DFT results

Compound  Space group  Case  Method  Result  expt.
HgCdTe2  R3m  -  Boltzmann equation in r2SCAN+rVV10  coherence fraction κC/(κP + κC) at room temperature in vdW-corrected r2SCAN 6.80 %; r2SCAN Boltzmann-transport lattice thermal conductivity anisotropy (highest/lowest direction) at room temperature 1.21; lattice thermal conductivity along the least conductive direction at room temperature (BTE, r2SCAN) 0.94 W/mK; mean phonon Γ/ω (r2SCAN+vdW, 300 K) 5.6 %; BTE-calculated mean phonon thermal conductivity κph at room temperature using the r²SCAN functional 1.08 W/mK  -
SbSiTe3  #148  -  r2SCAN+rVV10  crystal density 5.46 g cm⁻³; decomposition energy (negative if stable) -25 meV atom⁻¹; E_coh per atom 3.16 eV atom⁻¹  -
Pd6Ag3Ge  C2/m  -  DFT (r2SCAN)  photon-energy span of the hyperbolic band 0.00 eV; metric chroma (C*) 3.8; lightness in CIE L*a*b* colour space 81; CIELAB a* 0.00; b* color value (+ yellow, − blue) 4; minimum plasma energy over polarizations 4.91 eV  -
HgIn2O4  #227  -  hybrid DFT (HSE06)  Nv*K* (electrons, HSE06) 0.9; effective mass m* of electrons along the axis of smallest mass from the HSE06 hybrid functional 0.18 m_0; maximum eigenvalue of the electron effective mass tensor at the HSE06 level 0.18 m_0; assured n-type complexity factor calculated with the HSE06 hybrid functional 0.9; assured electron density-of-states effective mass (HSE06) 0.18 m_0; minimum vertical separation between the two lowest conduction bands near the CBM (HSE06, up to 5 eV) 3.16 eV  -
Ca2GeO4  #62  -  DFT (r2SCAN)  lattice thermal conductivity along the a axis at room temperature from the Boltzmann transport equation with r2SCAN 5.31 W/mK; b-axis κl at room temperature obtained by solving the BTE with the r²SCAN functional 7.89 W/mK; lattice thermal conductivity κL in the c direction at room temperature from the phonon BTE with the r2SCAN functional 8.08 W/mK; phonon mean free path at which the normalized cumulative κL reaches 0.5 (BTE with r2SCAN, T = 300 K) 50.1 nm; average LTC at room temperature excluding isotope scattering, from r2SCAN Boltzmann transport calculations 7.23 W/mK; τ_4ph⁻¹/τ_tot⁻¹ for heat-carrying modes (r2SCAN-BTE, T = 300 K) 3.2 %  Ca2GeO4 (cunyite, Pnma): thermal conductivity = 0.03 W/(cm K) (298 K, Cr4+-doped laser crystal)
AgSn2Se3  #71  (123)-oriented surface  r2SCAN+rVV10  surface formation energy 0.45 J/m^2  -
NaAl5Ti2O12  #32  -  hybrid DFT (HSE06)  theoretical bandgap 4.21 eV  -
Ti5NbC3  #12  -  DFT (r2SCAN)  magnetic moment 0.00 Bohr magnetons per atom  -
zinc-blende BP  #216  -  DFT (r2SCAN)  percentage of the positive CTE contribution offset by negative-Grüneisen modes at room temperature (r2SCAN) 0.00 %; r2SCAN full-QHA average linear CTE at room temperature 3.2 ppm/°C; largest principal value of the r²SCAN thermal expansion tensor at room temperature 3.1 ppm/°C; minimum principal CTE α_min at room temperature (r2SCAN) 3.1 ppm/°C; r2SCAN linear CTE along the least expanding axis at room temperature 3.1 ppm/°C  linear thermal expansion coefficient = 3.65 10⁻⁶/K (zincblende)
CuAlTeSe  Cc  -  HSEsol  magnetic moment 0.00 Bohr magnetons per atom  -
SrTeO3  #14  -  Boltzmann equation in the hybrid HSE06  HSE06 coherence fraction κC/(κP + κC) at room temperature 18.85 %; max-to-min anisotropy ratio of the phonon thermal conductivity at room temperature from HSE06 BTE calculations 1.51; lowest principal lattice thermal conductivity (LTC) at room temperature from an HSE06 phonon BTE calculation 1.21 W/mK; mean relative phonon linewidth at room temperature (HSE06) 3.9 %; orientationally averaged κph at room temperature from the BTE with HSE06 force constants 1.58 W/mK  -
HoGeSi  Cmcm  -  DFT (r2SCAN)  crystal density 7.20 g cm⁻³; decomposition energy (negative if stable) 57 meV atom⁻¹; density of states at the Fermi energy 0.39 per eV per atom  -